First-principles data

With LAK, we obtain for Heusler CuAuZn2 in Fm-3m (r2SCAN structure) (remark: the lattice has imaginary phonons at 295 K in one or more functionals) a product ρλ of resistivity and mean free path (constant mean free path) of 8.09 ×10⁻¹⁶ Ω m².

With transition-state theory on optB88-vdW//r²SCAN+rVV10, we obtain for the reaction O-[C3H9Si]* + Ru(EtCp)2 → O-Ru(EtCp)* + [C3H9Si]EtCp (Ru(EtCp)2 = bis(ethylcyclopentadienyl)ruthenium) at a full inhibitor layer of (dimethylamino)trimethylsilane (bound by SiMe3(NMe2) + H* → SiC3H9* + C2H7N; 2.7 per nm²), less one molecule per cell, on amorphous Al2O3 with 7.2 OH per 100 Å² of surface (1.11 nm² cell, gas at 10 Pa) (remark: not checked against measurements; one patch of a glass that a learned potential made; the slab has a lower form; with estimated vibrations) a log10 of the net rate per site in s⁻¹, ignoring competing reactions (150 °C) of -34.0, a log10 of the net rate per site in s⁻¹, ignoring competing reactions (250 °C) of -26.8 and a log10 of the net rate per site in s⁻¹, ignoring competing reactions (350 °C) of -22.0.

Calculations on the reaction CH2CHCH2* → CH2CHCH* + H* on Al/Rh-terminated RhAl(110) with rev-vdW-DF2 (remark: not checked against measurements) yield a reaction energy (each species adsorbed separately) of 0.54 eV.

With PBEsol, we obtain for Ir on Mo's site at the 1/2⟨111⟩ edge dislocation in Mo in Im-3m (Burgers vector 1/2⟨111⟩, line along ⟨112⟩, glide plane (110), one defect per 7.7 Å of line) a distance from Ir to its nearest atom (in the bulk) of 2.75 Å and a Löwdin charge of Ir (in the bulk) of 0.23 e.